DFT results

transition-state theory on rev-vdW-DF2//r²SCAN+rVV10 run on amorphous Al₂O₃ with 7.2×10¹⁴ OH/cm², reaction C5H7O2* + H* → Hacac at a full inhibitor layer of acetylacetone (enol) (bound by Hacac + OH* → C5H7O2* + H2O; 3.6 per nm²), slab cell with a surface area of 1.11 nm² (remark: r2SCAN+rVV10 missed its lab check on layers' densities and losses; one patch of a glass that a learned potential made; the loss may only thin the layer; the slab has a lower form) finished: log10 of the net rate per site in s⁻¹, ignoring competing reactions (150 °C) = 0.4, log10 of the net rate per site in s⁻¹, ignoring competing reactions (250 °C) = 2.9, log10 of the net rate per site in s⁻¹, ignoring competing reactions (350 °C) = 4.6, log10 of the net rate per site in s⁻¹, ignoring competing reactions (450 °C) = 5.8
transition-state theory on rev-vdW-DF2//r²SCAN+rVV10 run on bare Cu(111), reaction HfCpCl3 → HfCl3* + C5H5* (HfCpCl3 = trichloro(cyclopentadienyl)hafnium) at a full inhibitor layer of aniline (bound by aniline → C6H6N* + ½ H2; 5.4 per nm²), less one molecule per cell,, 1.48 nm² cell, gas at 10 Pa (remark: not checked against measurements; the product can fall back, so it assumes a further step that takes 1 s; the top may be a constrained point on the way into the layer; with estimated vibrations) finished: log10 of the net rate per site in s⁻¹, ignoring competing reactions (150 °C) = -35.4, log10 of the net rate per site in s⁻¹, ignoring competing reactions (250 °C) = -31.3, log10 of the net rate per site in s⁻¹, ignoring competing reactions (350 °C) = -28.5
transition-state theory on HSE06-D3(BJ)//r²SCAN+rVV10 run on amorphous SiO₂ with 4.1×10¹⁴ OH/cm², reaction O-H* + CoCp(CO)2 → O-Co(CO)2* + CpH (CoCp(CO)2 = dicarbonyl(cyclopentadienyl)cobalt), cell footprint 1.45 nm², gas pressure set to 10 Pa (remark: r2SCAN+rVV10 missed its lab check on sticking probabilities; a lower path may exist; one patch of a glass that a learned potential made; other bonds change too; the slab has a lower form) finished: log10 of the net rate per site in s⁻¹, ignoring competing reactions (150 °C) = -12.9, log10 of the net rate per site in s⁻¹, ignoring competing reactions (250 °C) = -10.5, log10 of the net rate per site in s⁻¹, ignoring competing reactions (350 °C) = -8.9, log10 of the net rate per site in s⁻¹, ignoring competing reactions (450 °C) = -7.7
transition-state theory on ωB97M-V//r²SCAN+rVV10 run on non-crystalline Si₃N₄ with 4.3 surface NH₂ and 4.3 surface NH per square nanometer, reaction N-H* + MoO2Cl2 → N-MoO2Cl* + HCl at a full inhibitor layer of benzenethiol (bound by PhSH + NH2* → C6H5S* + NH3; 3.4 per nm²), less one molecule per cell,, cell footprint 1.16 nm², gas pressure set to 10 Pa (remark: not checked against measurements; its edge-sharing tetrahedra may be unusually reactive; one patch of a glass that a learned potential made; other bonds change too; the slab has a lower form; with estimated vibrations) finished: log10 of the net rate per site in s⁻¹, ignoring competing reactions (250 °C) = -4.2, log10 of the net rate per site in s⁻¹, ignoring competing reactions (400 °C) = -3.3, log10 of the net rate per site in s⁻¹, ignoring competing reactions (550 °C) = -2.7
transition-state theory on r²SCAN+rVV10 run on bare Ru(0001), reaction [C4H9S]* + HfCp(NMe2)3 → NMe2* + [C4H9S]Hf(C5H5)(NMe2)2 (HfCp(NMe2)3 = (cyclopentadienyl)tris(dimethylamido)hafnium) at a full inhibitor layer of butanethiol (bound by BuSH → C4H9S* + ½ H2; 5.7 per nm²), less one molecule per cell,, 1.57 nm² cell, gas at 10 Pa (remark: not checked against measurements; from a constrained structure, not a true saddle; the final products' energy is unknown; with estimated vibrations) finished: log10 of the net rate per site in s⁻¹, ignoring competing reactions (150 °C) = -57.1, log10 of the net rate per site in s⁻¹, ignoring competing reactions (250 °C) = -47.5, log10 of the net rate per site in s⁻¹, ignoring competing reactions (350 °C) = -41.0
transition-state theory on rev-vdW-DF2//r²SCAN+rVV10 run on bare TiN(100) surface, reaction [C2H5O]* + Ru(EtCp)(dmpd) → dmpd* + [C2H5O]Ru(EtCp) (Ru(EtCp)(dmpd) = (2,4-dimethylpentadienyl)(ethylcyclopentadienyl)ruthenium) at a full inhibitor layer of ethanol (bound by EtOH → C2H5O* + ½ H2; 6.7 per nm²), cell footprint 1.78 nm², gas pressure set to 10 Pa (remark: not checked against measurements; from a constrained structure, not a true saddle; its electronic state is in doubt; the final products' energy is unknown; with estimated vibrations) finished: log10 of the net rate per site in s⁻¹, ignoring competing reactions (150 °C) = -75.8, log10 of the net rate per site in s⁻¹, ignoring competing reactions (250 °C) = -61.6, log10 of the net rate per site in s⁻¹, ignoring competing reactions (350 °C) = -51.9
transition-state theory on r²SCAN+rVV10 run on bare tungsten(110), reaction Hf(OiPr)4 → C12H27HfO4* + H* (by C-H scission; Hf(OiPr)4 = tetraisopropoxohafnium) at a full inhibitor layer of acetic acid (bound by AcOH → C2H3O2* + ½ H2; 7.4 per nm²), cell footprint 1.48 nm², gas pressure set to 10 Pa (remark: not checked against measurements; from a constrained structure, not a true saddle; the final products' energy is unknown; the inhibitors move aside, over an unknown barrier; with estimated vibrations) finished: log10 of the net rate per site in s⁻¹, ignoring competing reactions (150 °C) = -44.4, log10 of the net rate per site in s⁻¹, ignoring competing reactions (250 °C) = -37.2, log10 of the net rate per site in s⁻¹, ignoring competing reactions (350 °C) = -32.2
transition-state theory on r²SCAN+rVV10 run on bare cobalt(0001), reaction MoO2Cl2 → MoO2Cl* + Cl* at a full inhibitor layer of (dimethylamino)trimethylsilane (bound by SiMe3(NMe2) → SiC5H14N* + ½ H2; 2.0 per nm²), cell footprint 1.47 nm², gas pressure set to 10 Pa (remark: not checked against measurements; from a constrained structure, not a true saddle; the product can fall back, so it assumes a further step that takes 1 s; with estimated vibrations) finished: log10 of the net rate per site in s⁻¹, ignoring competing reactions (250 °C) = 2.4, log10 of the net rate per site in s⁻¹, ignoring competing reactions (400 °C) = 1.9, log10 of the net rate per site in s⁻¹, ignoring competing reactions (550 °C) = 1.5
transition-state theory on rev-vdW-DF2//r²SCAN+rVV10 run on amorphous TiO₂ with 4.1×10¹⁴ OH/cm², reaction C3H9OSi* + H2 → C3H10OSi + H* at a full inhibitor layer of (dimethylamino)trimethylsilane (bound by SiMe3(NMe2) + H* → SiC3H9* + C2H7N; 3.4 per nm²), cell footprint 1.46 nm², gas pressure set to 10 Pa (remark: r2SCAN+rVV10 missed its lab check on layers' densities and losses; one patch of a glass that a learned potential made) finished: log10 of the net rate per site in s⁻¹, ignoring competing reactions (150 °C) = -18.3, log10 of the net rate per site in s⁻¹, ignoring competing reactions (250 °C) = -14.2, log10 of the net rate per site in s⁻¹, ignoring competing reactions (350 °C) = -11.4, log10 of the net rate per site in s⁻¹, ignoring competing reactions (450 °C) = -9.4
transition-state theory on optB88-vdW//r²SCAN+rVV10 run on amorphous Ta₂O₅ with 4.7×10¹⁴ OH/cm², reaction AcOH* → AcOH at a full inhibitor layer of acetic acid (bound by AcOH + OH* → C2H3O2* + H2O; 3.9 per nm²), slab cell with a surface area of 1.27 nm² (remark: r2SCAN+rVV10 missed its lab check on layers' densities and losses; an unconfirmed saddle; one patch of a glass that a learned potential made; the loss may only thin the layer; the saddle may be that of another motion; the slab has a lower form; with estimated vibrations) finished: log10 of the net rate per site in s⁻¹, ignoring competing reactions (150 °C) = 2.1, log10 of the net rate per site in s⁻¹, ignoring competing reactions (250 °C) = 4.3, log10 of the net rate per site in s⁻¹, ignoring competing reactions (350 °C) = 5.7, log10 of the net rate per site in s⁻¹, ignoring competing reactions (450 °C) = 6.8
transition-state theory on rev-vdW-DF2//r²SCAN+rVV10 run on amorphous HfO₂ with 6.7×10¹⁴ OH/cm², reaction O-H* + HfCp(NMe2)3 → O-Hf(C5H5)(NMe2)2* + HNMe2 (HfCp(NMe2)3 = (cyclopentadienyl)tris(dimethylamido)hafnium) at a full inhibitor layer of HCOOH (bound by HCOOH + OH* → CHO2* + H2O; 6.7 per nm²), less one molecule per cell,, cell footprint 1.19 nm², gas pressure set to 10 Pa (remark: not checked against measurements; a lower path may exist; a surface atom is drawn up, over an unknown barrier; from a constrained structure, not a true saddle; one patch of a glass that a learned potential made; other bonds change too; the top may be a constrained point on the way into the layer; with estimated vibrations) finished: log10 of the net rate per site in s⁻¹, ignoring competing reactions (150 °C) = -22.9, log10 of the net rate per site in s⁻¹, ignoring competing reactions (250 °C) = -19.9, log10 of the net rate per site in s⁻¹, ignoring competing reactions (350 °C) = -17.8
transition-state theory on r²SCAN+rVV10 run on bare molybdenum(110), reaction MoO2(acac)2 → C10H13MoO6* + H* (by C-H scission; MoO2(acac)2 = bis(acetylacetonato)dioxomolybdenum) at a full inhibitor layer of acetylacetone (enol) (bound by Hacac → C5H7O2* + ½ H2; 3.3 per nm²), less one molecule per cell,, cell footprint 1.54 nm², gas pressure set to 10 Pa (remark: not checked against measurements; assumes that the H is carried off; the inhibitors move aside, over an unknown barrier; with estimated vibrations) finished: log10 of the net rate per site in s⁻¹, ignoring competing reactions (150 °C) = 4.1, log10 of the net rate per site in s⁻¹, ignoring competing reactions (250 °C) = 4.1, log10 of the net rate per site in s⁻¹, ignoring competing reactions (350 °C) = 4.1